DFT results

Crystal  System  Functional  Remark  Vacuum-level difference ΔE_vac between the two sides (absolute value) [eV]  Δ(E_vac − E_VBM) relative to the bare film (bulk VBM, mean of the two faces) [eV]
free-standing (101) slab of tetragonal (P42/nmc) Hf0.5Zr0.5O2 with 5 cation layers  3 HCl adsorbed on each side of the slab per 45 Å² cell, Hf and Zr on alternating planes, indexed to a 3.6 × 3.6 × 5.2 Å bulk cell  r²SCAN+rVV10  not checked against measurements; it may have no barrier to the lower form; sensitive to the arrangement of H; only metastable  0.37  1.09